Formula, Symmetry, System, Functional, Ionisation energy [eV]
Cd₃BeS₄ (100) surface, "I4̄2m, tetragonal", 8.4 Å thick film, r²SCAN+rVV10, 6.32
YK₂O₆I (110) surface, "Fm3̄m, cubic", 5.8 Å thick film, GGA-PBEsol, 5.76
β-lead dioxide (100) surface, "P4₂/mnm, tetragonal", 12.5 Å thick film, LDA, 7.88
Rb₃HCl₂ (101̄0) surface, "P3̄m1, trigonal", 11.7 Å thick film, mBEEF, 3.86
ZnMg₂N₂ (100) surface, "C2/m, monoclinic", 4.6 Å thick film, HSE, 4.33
ordered Sn₀.₅Ge₀.₅ (101̄0) surface, "P6₃mc, hexagonal", 15.0 Å film with H-terminated surfaces, r²SCAN, 4.50
AcCN₂F (010) surface, "P2₁/m, monoclinic", 8.2 Å thick film, GGA-PBEsol, 4.75
rock-salt SrS, Fm-3m, "(001) surface, 9.0 Å film", r²SCAN, 4.72
2H-tungsten ditelluride, "P6₃/mmc, hexagonal", "2D sheet, 1-layer slab", rev-vdW-DF2, 4.91
ordered Mg₂Si₀.₂₅Sn₀.₇₅, -, "film with its surfaces parallel to the (111) planes, approximately 12 Å thick, with Zn on the outermost Mg sites", HSE, 4.52
PdLaAs (112̄0) surface, "P6₃/mmc, hexagonal", 6.5 Å thick film, r²SCAN, 3.67
Mg2Cd3STe4, Cm, "(010) surface, 4.5 Å film", WC, 5.77
MgAs₂O₆ (112̄0) surface, "P3̄1m, trigonal", 4.8 Å thick film, LDA, 7.88
HgCs₂F₄ (001) surface, "I4/mmm, tetragonal", 21.4 Å thick film, WC, 4.83
Ti₂PbO₅ (100) surface, "Pmmn, orthorhombic", 5.6 Å thick film, GGA-PBEsol, 5.34
MgZnS2, Pmn21, "(110) surface, 10.1 Å film", GGA-PBEsol, 6.16